Calculations on Mg5IrAg4 [P4/mmm] with r2SCAN yield a nearest-neighbour Mg–Ir distance of 2.69 Å and a nearest-neighbour Mg–Ag distance of 2.85 Å.
Calculations on Tl2TcI2Br4 [C2/m] with r2SCAN+rVV10 shifted to the HSE06 gap yield a refractive index n_c at 589 nm of 2.87, a refractive index along a* (λ = 589 nm) of 2.90 and a refractive index along the b axis at 589 nm of 3.01.
With r2SCAN+U, we obtain for K2Mn2(P2O7)F2 [Pbcn] an energy separation to the next valence band of the same spin of 0.00 eV.
With r2SCAN, we obtain for Am [P63/mmc] a free-carrier plasma energy without interband screening of 2.42 eV, a minimum unscreened plasma energy over polarizations of 2.32 eV, a lowest plasmon energy ħω_pl of 8.32 eV, a percentage of solar radiation absorbed by an opaque slab of 42 %, a light transmittance τ_v of a 10 nm layer of 23 % and a hyperbolic bandwidth of 0.00 eV.